DFT results

Within rev-vdW-DF2, the band of the O-H stretch of hydrogen-bonded OH bonded to Si (the higher in wavenumber of 2 such; one mode per cell) at the reacting site after the step O-Ru(C5H5)(CO)2* + H2O → O-Ru(OH)(CO)2* + CpH (earlier: RuCpEt(CO)2 binds at O-H and loses Et as C2H6) on (101)-oriented alpha-cristobalite SiO2 with 4.9 Q3 Si-OH surface sites per nm² (1.6 nm² cell) (remark: the product may have lower forms) is found to have an average bond length for the stretching mode of 0.984 Å.